{"compound": "C3H10Mn2N2Se2", "space_group": "Cmc2_1", "method": "r²SCAN+rVV10 and HSE06", "static dielectric constant": 5}
{"compound": "inverse weberite MnFeF5·2H2O", "method": "r²SCAN+U and HSE06", "highest polar longitudinal frequency [cm-1]": 3679}
{"compound": "Mo2RuSe4", "space_group": "P-1", "method": "HSE06 + SOC", "undoped conductivity over relaxation time (best conducting, 600 K) [×10¹⁸ per Ω m s]": 0.0019, "undoped conductivity over relaxation time (best conducting, 900 K) [×10¹⁸ per Ω m s]": 0.051, "undoped conductivity over relaxation time (second, 600 K) [×10¹⁸ per Ω m s]": 0.00093, "undoped conductivity over relaxation time (second, 900 K) [×10¹⁸ per Ω m s]": 0.031, "undoped conductivity over relaxation time (third, 600 K) [×10¹⁸ per Ω m s]": 0.00052, "undoped conductivity over relaxation time (third, 900 K) [×10¹⁸ per Ω m s]": 0.017}
{"compound": "AsBaFMg", "space_group": "P4/nmm", "method": "r2SCAN meta-GGA", "vibrational free energy (50 K) [meV/atom]": 32, "vibrational free energy (100 K) [meV/atom]": 28, "vibrational free energy (200 K) [meV/atom]": 9, "vibrational free energy (298 K) [meV/atom]": -20, "vibrational free energy (600 K) [meV/atom]": -153, "vibrational free energy (1000 K) [meV/atom]": -388}
{"compound": "Ba2O7SrTi2", "space_group": "I4/mmm", "system": "conduction electrons", "method": "HSE06 + SOC", "Seebeck coefficient at 300 K (doping 1e+18 per cm³) [μV/K]": -509, "Seebeck coefficient at 300 K (doping 1e+19 per cm³) [μV/K]": -312, "Seebeck coefficient at 300 K (doping 1e+20 per cm³) [μV/K]": -131, "Seebeck coefficient at 300 K (doping 1e+21 per cm³) [μV/K]": -26}
{"compound": "Cl2Cs2N2O6Pb", "space_group": "I4_1/amd", "method": "r2SCAN meta-GGA", "strongest infrared line [cm-1]": 1444, "strongest infrared line's intensity [km/mol]": 2423, "total infrared intensity [km/mol]": 4956, "highest polar longitudinal frequency [cm-1]": 1499}
{"compound": "Ge2HfO6", "space_group": "C2/c", "system": "conduction electrons", "method": "HSE06 + SOC", "Seebeck coefficient at 300 K (doping 1e+18 per cm³) [μV/K]": -415, "Seebeck coefficient at 300 K (doping 1e+19 per cm³) [μV/K]": -224, "Seebeck coefficient at 300 K (doping 1e+20 per cm³) [μV/K]": -76}
{"compound": "vacancy-ordered double perovskite Rb2TiCl6", "space_group": "Fm-3m", "method": "r²SCAN+rVV10", "isochoric specific heat at 298 K [J/(g K)]": 0.490}
{"compound": "AgBiMo2O8", "space_group": "I-4m2", "method": "HSE06 hybrid DFT", "electronic permittivity": 4.21, "refractive index": 2.05, "birefringence": 0.181, "reflectance below the gap": 0.119, "electronic polarisability [Å³ per formula unit]": 22.8}
{"compound": "BiRb2Se4Y", "space_group": "P2/m", "method": "r²SCAN+rVV10", "rms displacement at 298 K (Rb, a) [Å]": 0.137, "rms displacement at 298 K (Rb, b) [Å]": 0.135, "rms displacement at 298 K (Rb, c) [Å]": 0.122, "rms displacement at 298 K (Y, a) [Å]": 0.097, "rms displacement at 298 K (Y, b) [Å]": 0.092, "rms displacement at 298 K (Y, c) [Å]": 0.102}
{"compound": "BiNSr4Te", "space_group": "I4mm", "system": "at 600 K", "method": "r²SCAN+rVV10", "lattice thermal conductivity within one 100 nm grain (a) [W/(m K)]": 0.99, "lattice thermal conductivity within one 100 nm grain (b) [W/(m K)]": 0.99, "lattice thermal conductivity within one 100 nm grain (c) [W/(m K)]": 0.43}
{"compound": "B6CaO18SnSr6", "space_group": "R-3", "system": "at 600 K", "method": "r2SCAN meta-GGA", "lattice thermal conductivity within one 100 nm grain (a) [W/(m K)]": 0.96, "lattice thermal conductivity within one 100 nm grain (b) [W/(m K)]": 0.96, "lattice thermal conductivity within one 100 nm grain (c) [W/(m K)]": 1.2}